Computed values

Task: estimate the PBEsol ΔSCF on r2SCAN+rVV10 geometries result for a C atom (in a molecule with no bond to the surface; bonded to 3 H and C; 1.4 Å below the adsorbate-free surface's top heavy atom) of intact adsorbed acetylacetone (enol) on low-cristobalite SiO2 (101) facet carrying trimethylsilyloxy groups at 2.4/nm² and OH at 2.4/nm² (adsorption density 0.61 nm⁻²) (remark: not checked against measurements; one of several forms of this termination; at best metastable, as a reacted form is lower).
Answer: core-level C 1s binding-energy shift (relative to C bonded to 3 H and C in gaseous Hacac, 1.50 Å from its heavy neighbour) -1.22 eV